Calculated properties

When a rearranged form of amorphous Si3N4 with F and NH, after replacing 2.6 N per nm² by 3 F each (cell area 1.16 nm²) is calculated with r2SCAN+rVV10 (remark: a rebuilt layer, which a real surface needn't reach; from a provisional projection; one patch of a glass that a learned potential made), the average F–Si ICOHP of added F bonded to 1 Si is -8.96 eV and the avg. F-Si bond order from ICOBI, added F on 1 Si is 0.67.